Computed values

| compound | method | energy above the binaries [meV per atom] |
|---|---|---|
| 20 µm of 2H-AlGa3N4, doped to 2.4e16 cm⁻³ | PBEsol | 4.1 |
| +0.8%-strained AlIn₃Sb₄ | PBEsol | 4.7 |
| +0.1%-strained GaSb | PBEsol | 0.0 |
| AlInP₂ (0.68 µm, 1e15 cm⁻³ doping) | PBEsol | 10.8 |
| 1.4 µm thick Al₄As₃Sb layer with a doping concentration of 3 × 10¹⁶ cm⁻³ | PBEsol | 27.3 |
| 10-µm-thick 3C-Al₃GaN₄ drift layer with a doping concentration of 1 × 10¹⁶ cm⁻³ | PBEsol | 19.3 |
| 40 um 4H-SiC (dopant conc. 2E+15 cm-3) | PBEsol | 0.0 |
| Al₃InP₄ (0.7 µm, 1e15 cm⁻³ doping) | PBEsol | 8.6 |